## β-Ga2O3 (C2/m) with W on 8.33% of the Ga sites (3.2×10²¹ cm⁻³), periodic array of neutral dopants, site beside 6 O, at the undoped r2SCAN lattice, site symmetry m, no spin-orbit coupling
LAK on r²SCAN geometries results
remark: not checked against measurements
computed mean energy of the majority-spin W d level in the gap above the valence band edge: 3.38 eV
computed minimum energy of the spin-majority W d level in the band gap, measured from the valence band maximum: 2.93 eV
computed top of the majority-spin W d impurity band in the band gap, measured from the valence band maximum: 3.64 eV
electron filling of the spin-majority W d-derived gap level: 100 %
W site-projected fraction of the majority-channel W d-like gap level: 79 %